With ωB97X-D3(BJ), we obtain for the gas-phase reaction HfCp2Cl2 + SiH3NHSiH3 → Hf(N(SiH3)2)CpCl2 + CpH (second reactant: a molecular model of an imide bridge; surface modeled: silicon nitride) a Hf-C distance (reacting bond in the first reactant) of 2.48 Å, a Hf-C Mayer bond order (reacting bond in the first reactant) of 1.80, a Hirshfeld charge on the Hf in the first reactant of 0.51 e, a H-N distance (reacting bond in the second reactant) of 1.01 Å and a H-N Mayer bond order (reacting bond in the second reactant) of 0.91.

Calculations on the reaction O-H* + SiH2I2 → O-SiHI2* + H2 on methylated amorphous SiO2 (a model of SiOCH), with 2.8 Si-CH3 and 1.4 OH per nm² (1.45 nm² cell, gas at 10 Pa) with transition-state theory on rev-vdW-DF2//r²SCAN+rVV10 (remark: this method missed its lab check on sticking probabilities; one patch of a glass that a learned potential made; the slab may have a lower form; with estimated vibrations) yield a log10 of the rate constant of the reaction from the adsorbed state in s⁻¹ (250 °C) of -2.3.

Calculations on the reaction SiHN(C(CH3)(NCH(CH3)2))(CH(CH3)2)* → SiN(C(CH3)(NCH(CH3)2))(CH(CH3)2)* + H* on Cu(111) with harmonic transition-state theory on RPBE//rev-vdW-DF2 yield a log10 of the forward rate constant in s⁻¹ (200 °C) of 10.5, a log10 of the forward rate constant in s⁻¹ (300 °C) of 11.0, a log10 of the forward rate constant in s⁻¹ (400 °C) of 11.4 and a log10 of the backward rate constant in s⁻¹ (300 °C, per site at unit coverages) of 9.3.

Calculations on the NiCl2⁺ + PH3 dissociation channel of isolated NiCl2(PH3)⁺ with ωB97M-V//ωB97X-D3(BJ) (remark: not checked against measurements; a ground state's spin is unsure; spin-contaminated) yield a dissociation energy at 0 K of 2.88 eV.

With ωB97M-V//ωB97X-D3(BJ), we obtain for the gas-phase dissociation tBu-dad⁺ → (CH3)3CNCHCHN⁺ (as loosely held pieces) + tBu (parent molecule: 1,4-di-tert-butyl-1,4-diazabutadiene) (remark: not checked against measurements; the ion is at best metastable) a dissociation energy at 0 K of 0.73 eV.

Calculations on tin at the Σ9 (114)[1-10] symmetric tilt grain boundary in bcc molybdenum (substituting for Mo 2.1 Å from the boundary plane, one solute atom per 0.84 nm²) with r2SCAN (remark: this method missed its lab check) yield a segregation energy from a substitutional site in bulk Mo (negative if bound) of -0.46 eV.

With HSE06, we obtain for the Co_Ba defect in tetragonal BTO (P4mm) (remark: the perfect host is probably unstable at 0 K; this method missed its lab check) a lowest stable charge of 0.00 e.

With r²SCAN+rVV10 with PBEsol's Born charges and ε∞, we obtain for rutile TiO2 ((001) film at 0% biaxial strain, space group P42/mnm, the ideal rutile cell's axes a ≤ b, single domain at 0 K and fixed strain) (remark: this method missed its lab check; functionals disagree over twofold along one direction; undoped rutile TiO2 comes out much too soft) a mean static permittivity of 326, a static permittivity normal to the film of 441, a static permittivity along a of 268, a static permittivity along b of 268 and a static permittivity along c of 441.

Calculations on the elementary step Al(CH3)3Cl* + RuCl3* → Al(CH3)2Cl* + Ru(CH3)Cl3* on Al-terminated RuAl(100) with harmonic transition-state theory on r²SCAN+rVV10//rev-vdW-DF2 (remark: the same calculation in rev-vdW-DF2 missed its lab check on barriers; close to its periodic image, so may depend on the cell's size; the barrier may be far too high, as the path may not begin at the reactant's lowest pose; only an estimate, as no saddle converged) yield a log10 of the backward rate constant in s⁻¹ (300 °C, per site at unit coverages) of -1.0.

With r2SCAN, we obtain for a self-supporting film (orientation (001), thickness 1.77 nm) of niobium arsenide (NbAs) (I41md) (12 atomic layers, unlike faces with the top one Nb-terminated, with 8.3 F atoms/nm² adsorbed in an ordered layer on the top face) (remark: this method missed its lab check on elements' work functions) a work function (mean of the top and bottom faces) of 5.52 eV.

With r²SCAN+rVV10, we obtain for pseudomorphic V on Nb(100) (1 monolayer) a work function of 3.50 eV, a shortest distance from the first layer to substrate Nb of 2.70 Å, a Bader charge per atom of the first layer of 0.04 e, a magnitude of the top layer's Hirshfeld spin moment per atom of 2.25 μB and a top layer's d-band centre relative to the Fermi level of 1.05 eV.

With PBEsol (partly with r²SCAN force constants) + T-matrix and Boltzmann transport, we obtain for the Zr_B defect in c-boron arsenide (charge +1, Zr relaxed off the site, no free-carrier scattering) (remark: the same calculation in r2SCAN missed its lab check on dopants that give free carriers; from a small supercell, whose images affect the defect strongly) a lattice thermal conductivity at 300 K (1e17 defects/cm³) of 1220 W/(m K), a lattice thermal conductivity at 300 K (1e18 defects/cm³) of 953 W/(m K), a lattice thermal conductivity at 300 K (1e19 defects/cm³) of 361 W/(m K) and a lattice thermal conductivity at 300 K (1e20 defects/cm³) of 98.0 W/(m K).

With binary-encounter-Bethe (BEB) theory on Hartree-Fock orbitals with an ωB97M-V threshold, we obtain for gaseous BH(OH)2 (name: dihydroxyborane) (remark: not checked against measurements) an electron-impact ionization rate coefficient (Maxwellian electrons, kT = 2 eV) of 4.7e-17 m³/s, an electron-impact ionization rate coefficient (Maxwellian electrons, kT = 3 eV) of 5.4e-16 m³/s, an electron-impact ionization rate coefficient (Maxwellian electrons, kT = 5 eV) of 4.6e-15 m³/s and an electron-impact ionization rate coefficient (Maxwellian electrons, kT = 10 eV) of 3e-14 m³/s.

Calculations on an O atom (bonded to 4 Zn; to 1 In and 3 Zn without the defect; 3.57 Å from the defect) at an O vacancy holding two H (charge +2; as one H on metal and a hydroxyl; the missing O was bonded to 1 In and 3 Zn; nearest metals Zn at 1.9 Å, Zn at 1.9 Å, In at 2.4 Å, Zn at 2.5 Å and Zn at 3.0 Å) in non-crystalline In-Zn oxide of metal composition In:Zn = 1:3 with HSE06 on r²SCAN geometries (remark: such values missed their lab check; a learned potential made the glass; the sign means little, as η is near 1) yield a quadrupole coupling C_Q of ¹⁷O of -1.59 MHz.

Calculations on the initial uptake of (benzene)(1,3-cyclohexadiene)ruthenium after the inhibitor aniline (100 Pa; a layer with a one-molecule gap in each cell wherever it stays) on uncovered Ru(0001) compared with a SiOCH surrogate, methylated amorphous SiO2 carrying 2.8 Si-bound CH3 and 1.4 OH per nm² (precursor at 10 Pa) with transition-state theory on optB88-vdW//r²SCAN+rVV10 (no better than guessing on published processes) (remark: r2SCAN+rVV10 missed its lab check on sticking probabilities; first steps on ideal surfaces, not a film's selectivity; one patch of a glass that a learned potential made; the limits are for a further step that takes 1 s or no time; the slab may have a lower form; this approach missed its lab check on selectivity; uptake on Ru(0001) may be too high; uptake on SiOCH is rough) yield a lower limit of log10 of the uptake rate on Ru(0001) over that on SiOCH (150 °C) of 7.2, a lower limit of log10 of the uptake rate on Ru(0001) over that on SiOCH (250 °C) of 7.1, a lower limit of log10 of the uptake rate on Ru(0001) over that on SiOCH (350 °C) of 6.9, a upper limit of log10 of the uptake rate on Ru(0001) over that on SiOCH (150 °C) of 10.0, a upper limit of log10 of the uptake rate on Ru(0001) over that on SiOCH (250 °C) of 11.8 and a upper limit of log10 of the uptake rate on Ru(0001) over that on SiOCH (350 °C) of 13.1.

With r²SCAN + transition-state theory with a kT/h prefactor, we obtain for an unsaturated bond on a C atom bonded to three Si atoms, close to the interface of Al2O3 on 4H-SiC(0001) (0.9 Å into the 4H-SiC from interface 2, the C face, (000-1), of 4H-SiC against Al2O3, total charge +1, reaction: among the atoms of C-H + H in a bond of the channel, a step that breaks C-Si, C-H and Al-H and forms C-H and C-Al) (remark: one path at one site in one model; a more direct path may be much lower; the reactants have a lower arrangement; the same calculation in HSE06 missed its lab check) a log10 of the zero-point-corrected forward rate per second (at 125 °C) of -5.1 and a log10 of the zero-point-corrected forward rate per second (at 400 °C) of 2.5.

With ωB97M-V//ωB97X-D3(BJ), we obtain for gaseous IrCp(CO)(NH3) (name: ammine(carbonyl)(cyclopentadienyl)iridium) a Ir 5d share of the extra electron's orbital in the fragmented anion of 52 %, a C 2p share of the extra electron's orbital in the fragmented anion of 37 %, a O 2p share of the extra electron's orbital in the fragmented anion of 7 % and a root-mean-square radius of the extra electron's orbital in the fragmented anion of 1.9 Å.

With HSE06 ΔSCF on r²SCAN geometries, we obtain for the Sn_C defect in carbon (C) (Fd-3m) (charge 0, atom: C with 4 C at 1.54 to 1.57 Å, 3.0 Å from the defect) (remark: such values missed their lab check) a core-level C 1s binding-energy shift (relative to the perfect crystal) of 0.12 eV.

With LDA, we obtain for a 3-layer stack of WSe2 in AbA CaC AbA stacking (sites lettered from the bottom, anions in capitals) (remark: not checked against measurements; the LDA lacks long-range dispersion) an interlayer binding energy (per interface) of 12.47 meV/Å².

With binary-encounter-Bethe (BEB) theory on Hartree-Fock orbitals with an ωB97M-V threshold, we obtain for gaseous GeH2(tBu) (name: (tert-butyl)dihydridogermanium) (remark: not checked against measurements) a total electron-impact ionization cross section at 50 eV of 14.4 Å², a total electron-impact ionization cross section at 70 eV of 15.0 Å², a total electron-impact ionization cross section at 100 eV of 14.3 Å², a total electron-impact ionization cross section at 200 eV of 11.1 Å², a total electron-impact ionization cross section at 500 eV of 6.34 Å² and a total electron-impact ionization cross section at 1000 eV of 3.80 Å².

Calculations on H loss from adsorbed NH3 to give NH2* and H* on β-Mo2N(001) with Mo/N termination with harmonic transition-state theory on r²SCAN+rVV10//rev-vdW-DF2 (remark: the same calculation in rev-vdW-DF2 missed its lab check on barriers; the program warned about an electronic state) yield a log10 of the forward rate constant in s⁻¹ (200 °C) of 2.3, a log10 of the forward rate constant in s⁻¹ (300 °C) of 4.1 and a log10 of the forward rate constant in s⁻¹ (400 °C) of 5.3.

With r²SCAN+rVV10, we obtain for the band of the Al-O stretch of OH bonded to two Al and Hf (mixed with the motion of the slab's own bonds; Hf-O stretch of OH bonded to Hf; one mode per cell) at the reacting site after the step O-HfCl3* + H2O → O-HfCl2(OH)* + HCl (earlier: HfCl4 binds at O-H and loses Cl as HCl) on hydroxylated α-Al2O3(0001) with a bridging OH density of 15.3 nm⁻² (1.4 nm² cell) (remark: the product may have lower forms) a mean length of the stretching bonds of 1.856 Å and a Cartesian force constant between the bond's two atoms (along the bond) of 7.4 eV/Å².

With ωB97M-V//PBE0-D3(BJ), we obtain for the gas-phase reaction SiClI3 → SiClI2 + I a reaction enthalpy at 298 K of 272.5 kJ/mol.

With PBEsol, we obtain for the band of the rock of SiH3 bonded to Ge (4 modes per cell) at the reacting site after the step Si2H6(g) → SiH3* + SiH3* (at the two atoms of one dimer (bare Ge and bare Ge)) on otherwise H-covered Si(001)-2×1 (2.4 nm² cell) (remark: not checked against measurements; the product may have lower forms; rough, from few k-points) an infrared intensity (per cell, summed over both in-plane directions) of 59 km/mol.

With PBEsol, we obtain for Y-doped m-ZrO2 (P21/c), 18.8 cat% Y, with 4.69% compensating O vacancies (stress-free, one quasi-random Zr26Y6O61 cell) (remark: not checked against measurements; the polar phase is strongly distorted; a more distorted form of the stress-free polar phase is lower) an energy relative to the polar Pca21 phase of -21.8 meV per formula unit.

Calculations on NbCl5 + SiH2Cl2 → Nb(SiHCl2)Cl4 + HCl (silylation, gas phase) with ωB97X-D3(BJ) yield an activation entropy at 298 K and 1 bar (from separated reactants, singlet path) of -170.1 J/(mol K) and a zero-point contribution to the activation enthalpy (from separated reactants, singlet path) of -4.1 kJ/mol.

With harmonic transition-state theory on r²SCAN+rVV10//rev-vdW-DF2, we obtain for the reaction TiCp2* → Ti(Cp)* + (Cp)* on Si-terminated C54-TiSi2(111) (remark: the same calculation in rev-vdW-DF2 missed its lab check on barriers; DFT didn't follow the whole path) a log10 of the forward rate constant in s⁻¹ (200 °C) of 1.5, a log10 of the forward rate constant in s⁻¹ (300 °C) of 3.4 and a log10 of the forward rate constant in s⁻¹ (400 °C) of 4.7.

With r²SCAN-D4//ωB97X-D3(BJ), we obtain for gaseous [TaCl5]2 (name: tantalum pentachloride dimer) (remark: not checked against measurements) a vertical ionization energy of 10.02 eV, an adiabatic ionization energy of 9.59 eV, a vertical electron affinity of 2.91 eV, an adiabatic electron affinity of 3.07 eV and an anion vertical detachment energy of 3.36 eV.

Calculations on LiAuSn (P63/mmc) (r2SCAN structure) with r²SCAN + Boltzmann transport with a constant mean free path (remark: not checked against measurements) yield a transverse orbital magnetoresistance Δρ/ρ (averaged over three axes, with field times mean free path at 100 T nm) of 2.5 %, a transverse orbital magnetoresistance Δρ/ρ (averaged over three axes, with field times mean free path at 1000 T nm) of 50 %, a longitudinal orbital magnetoresistance Δρ/ρ (averaged over three axes, with field times mean free path at 100 T nm) of 1.0 % and a longitudinal orbital magnetoresistance Δρ/ρ (averaged over three axes, with field times mean free path at 1000 T nm) of 15 %.

Calculations on a Zn atom (bonded to 4 O; 2.85 Å from the defect) at an O vacancy (charge +2; the missing O was bonded to 1 Ga and 2 Zn; nearest metals Zn at 2.6 Å, Zn at 2.8 Å, Zn at 2.9 Å, Ga at 2.9 Å and Ga at 3.5 Å) in non-crystalline InGaZnO4 with r2SCAN (remark: not checked against measurements; a learned potential made the glass; without the cell's charged background, about 0.2 eV higher per unit of positive charge; with the core hole its sign may differ) yield an initial-state Zn 1s binding-energy shift (relative to its element's mean in the defect-free film) of 0.05 eV and an initial-state Zn 1s binding-energy shift (relative to the same atom without the defect) of 0.21 eV.

With HSE06//r²SCAN+rVV10, we obtain for the clean (110) surface of rutile-phase SnO2 following HCl adsorption to a coverage of 4.7 molecules/nm² (1.29 nm² cell) (remark: sensitive to the slab's thickness) a highest occupied level of the slab's upper half (relative to vacuum) of -7.60 eV and a lowest unoccupied level of the slab's upper half (relative to vacuum) of -5.34 eV.

With HSE06 on r²SCAN geometries, we obtain for the perfect dislocation of 60° character in zinc sulphide (ZnS) (F-43m) (Burgers vector 1/2⟨110⟩, line along ⟨110⟩, glide plane (111), lowest core structure found, dipole array with cores 18 Å apart) (remark: this method missed its lab check) a highest filled level above the bulk valence band (over both cores, with a bulk gap of 3.38 eV) of 1.01 eV and a lowest empty level above the bulk valence band (over both cores, with a bulk gap of 3.38 eV) of 3.14 eV.